Computed values

[one-shot HSE06 on r2SCAN+rVV10 orbitals and geometries] a free-standing (010) film of 6 cation layers cut from monoclinic (P21/c) ZrO2, 1×2 cell, bare (remark: not checked against measurements): surface energy (mean of both faces) = 1.29 J/m², energy relative to the bulk monoclinic (P21/c) phase = 360.8 meV per cation
[r2SCAN on r2SCAN+rVV10 geometries] freestanding (110)-oriented monoclinic HfO2 (P21/c) thin film with a thickness of 8 cation layers, peroxide-type oxygen adsorption on both sides, 1 O per side per 38 Å² cell (remark: not checked against measurements): surface energy (mean of both faces, relative to the crystal and free O2 at 0 K) = 1.74 J/m², energy relative to the bulk monoclinic (P21/c) phase and free O2 at 0 K = 514.0 meV per cation, energy change from the bare film (per O added as a peroxide, taking up O2, negative if favorable) = 0.182 eV, magnitude of the difference between its faces' vacuum levels = 0.00 eV
[one-shot HSE06 on r2SCAN+rVV10 orbitals and geometries] free-standing (110) slab of polar orthorhombic (Pca21) Hf0.5Zr0.5O2 with 8 cation layers, adsorbate-free, polar along c, Hf and Zr ordered in alternate layers (remark: not checked against measurements): surface energy (mean of both faces) = 1.59 J/m², energy relative to the bulk monoclinic (P21/c) phase = 524.0 meV per cation, energy of the crystal that it was cut from relative to the bulk monoclinic (P21/c) phase = 66.7 meV per cation
[LDA on r2SCAN+rVV10 geometries] a free-standing (110) film of 4 cation layers cut from rutile (P42/mnm) TiO2, at +2% biaxial strain, bare (remark: not checked against measurements): surface energy (mean of both faces, relative to the equally strained crystal) = 0.76 J/m², magnitude of the difference between its faces' vacuum levels = 0.00 eV